Simulation summary

cubic antiperovskite Ba3SnN | HISS | average DOS within approximately ±0.2 eV of the Fermi level 1.240 states/eV per atom
Ge2STe (Cm), -1% biaxial strain in the (001) plane | HSE06 | V/N 24 Å3/atom
orthorhombic Si4GeSn3 (Cmm2) | PET-MAD-S 1.6 (machine-learned potential) | lowest zone-center optical phonon frequency (negative if imaginary) 63.20 cm^-1
BN (Fm-3m) | AFQMC | bulk modulus 414 GPa [measured: BN (zinc blende, F-43m): bulk modulus 400 GPa (300 K, adiabatic, derived from elastic constants)]